Simulation summary

At the r2SCAN level, Si on B's site next to a vacancy of B in BN (F-43m) (charge +1, Cs symmetry) (remark: the ground state's spin is unsure) shows an average Si–N bond length over 4 bonds to the defect Si of 1.681 angstrom and a total spin magnetic moment of 3 μB.

At the PBEsol at r²SCAN's lattice level, a Si–Mn defect pair (Si_Ga–Mn_Ga) in hexagonal GaN (charge state +1, Cs symmetry) shows an average Si–N bond length over 4 bonds to the defect Si of 1.784 angstrom.